First-principles data

| Compound | Symmetry | Method | Remark | E_form [eV atom⁻¹] |
|---|---|---|---|---|
| tetragonal silver barium nitride Ag4BaN2 | I4_1/amd, #141 | PET-MAD-S 1.6 (machine-learned potential) | - | 0.27 |
| monoclinic ruthenium platinum cobalt silicide Ru2PtCoSi4 | Pm, #6 | DFT-PBEsol | doubtful: it includes the strain energy of another functional's geometry | -0.64 |